* alpha-quartz SiO2 (P3221), Pt on Si's site, charge 0, spin 1, about C2 symmetry, nucleus: O with 1 Si at 1.63 Å and 1 Pt at 1.89 Å, 1.89 Å from the atom with the most spin, mean of 2 alike: HSE ¹⁷O Fermi contact term -8.89 MHz, oxygen-17 anisotropic hyperfine constant b, defined by A∥ = a + 2b -18.8 MHz, ¹⁷O nuclear quadrupole coupling e²Qq/h -6.35 MHz, asymmetry parameter η 0.78, net unpaired spin inside the atomic Voronoi polyhedron 0.224 electrons, local s-channel spin population (PAW-sphere projection) 0.004 electrons